DFT results

Compound, Symmetry, System, Method, Result
SrN6, P21/m, +1% uniaxial strain along [100], r2SCAN, maximum first-shell bond length around strontium 2.954 Å; average transverse strain -0.258 %
strontium pyrotantalate, Cmc21, +2% biaxial strain in the (001) plane, r2SCAN, maximum first-shell bond length around strontium 2.927 Å; lattice strain Δd/d_0 of the (001) planes -1.314 %
CuSrO2, Cmcm, -, r2SCAN, maximum first-shell bond length around strontium 2.671 Å
AgWSr2O6, C2/m, +3.6% uniaxial strain along [001], r2SCAN, maximum first-shell bond length around strontium 2.849 Å; average transverse strain -1.617 %
SrAuIn, Pnma, -, r2SCAN, maximum first-shell bond length around strontium 4.091 Å
AuSrO2, C2/m, -1% uniaxial strain along [010], HSE06, maximum first-shell bond length around strontium 2.590 Å; average transverse strain 0.229 %
Sr2Ni2SnSi3, Cm, -1.5% uniaxial strain along [100], r2SCAN, maximum first-shell bond length around strontium 3.661 Å; average transverse strain 0.344 %
Sn4PtIrCaSr, Amm2, -1% biaxial strain in the (001) plane, r2SCAN, maximum first-shell bond length around strontium 3.662 Å; lattice strain Δd/d_0 of the (001) planes 1.016 %
alpha-strontium metasilicate, -, -1.2% uniaxial strain along [010], r2SCAN, maximum first-shell bond length around strontium 2.730 Å; average transverse strain 0.331 %
SrCu2O3, Pmmn, at 5 GPa, PBEsol, maximum first-shell bond length around strontium 2.572 Å; dilatation ΔV/V -5.080 %
ordered Sr0.5Ca0.5NbO3, Pmn21, +1.5% uniaxial strain along [010], r2SCAN, maximum first-shell bond length around strontium 2.773 Å; average transverse strain -0.486 %
inverse perovskite Sr3GeO, Pnma, -1.2% uniaxial strain along [010], r2SCAN, maximum first-shell bond length around strontium 2.574 Å; average transverse strain 0.247 %
Sc2SrS3O, Cmc21, +2.25% biaxial strain in the (001) plane, HSE06, maximum first-shell bond length around strontium 3.331 Å; lattice strain Δd/d_0 of the (001) planes -1.227 %
TiSrN2O8, C2/c, -2.4% biaxial strain in the (100) plane, r2SCAN, maximum first-shell bond length around strontium 2.751 Å; lattice strain Δd/d_0 of the (100) planes 2.034 %
ordered Ba0.5Sr0.5Al2S4, C222, +2% biaxial strain in the (100) plane, HSE06, maximum first-shell bond length around strontium 3.265 Å; lattice strain Δd/d_0 of the (100) planes -0.608 %
Sn3Ag3Y3SrBa2, Imm2, +1% biaxial strain in the (100) plane, r2SCAN, maximum first-shell bond length around strontium 3.330 Å; lattice strain Δd/d_0 of the (100) planes -0.948 %